DFT results

We ran DFT-r2SCAN on TaVFe$_2$ (P4/mmm, no. 123) and found that its absolute value of the spin moment μ$_S$ at the Ta site (SOC included) is 0.26 μ_B, its absolute value of the spin moment μ$_S$ at the V site (SOC included) is 1.22 μ_B, its absolute value of the spin moment μ$_S$ at the Fe site (SOC included) is 2.12 μ_B and its net spin moment μ$_S$ from a spin-orbit calculation is 2.14 μB per formula unit. We ran DFT-r2SCAN on Cs2KAuF6 (Fm-3m) and found that its absolute value of the spin moment μ$_S$ at the Au site (SOC included) is 1.00 μ_B. When TlCaTiBr$_6$ (C2/c, no. 15) is calculated with r2SCAN+U+rVV10, the absolute value of the spin moment μ$_S$ at the Ti site (SOC included) is 0.89 μ_B and the net spin moment μ$_S$ from a spin-orbit calculation is 1.00 μB per formula unit. We ran DFT-r2SCAN on TlPu(CO$_3$)$_2$ (C2/c, no. 15) and found that its absolute value of the spin moment μ$_S$ at the Pu site (SOC included) is 4.29 μ_B. We ran r2SCAN+rVV10 on CsK$_2$PuCl$_6$ (R3, no. 146) and found that its absolute value of the spin moment μ$_S$ at the Pu site (SOC included) is 4.55 μ_B and its net spin moment μ$_S$ from a spin-orbit calculation is 4.85 μB per formula unit. When Sc$_3$FeAu$_2$ (P4/mmm, no. 123) is calculated with DFT-r2SCAN, the absolute value of the spin moment μ$_S$ at the Fe site (SOC included) is 2.42 μ_B. We ran r2SCAN+rVV10 on Na$_3$Bi$_2$VSe$_6$ (C2/m, no. 12) and found that its absolute value of the spin moment μ$_S$ at the V site (SOC included) is 1.93 μ_B and its net spin moment μ$_S$ from a spin-orbit calculation is 1.99 μB per formula unit. We ran r2SCAN+U on Cs$_2$KNpF$_6$ (R-3m, no. 166) and found that its absolute value of the spin moment μ$_S$ at the Np site (SOC included) is 3.30 μ_B and its net spin moment μ$_S$ from a spin-orbit calculation is 3.88 μB per formula unit.